Calculated properties

With GGA-PBE, we obtain for Ti2IrNiSi2 (P21/m) a mean interatomic distance between iridium and its 4 nearest neighbouring atoms of 2.432 Å.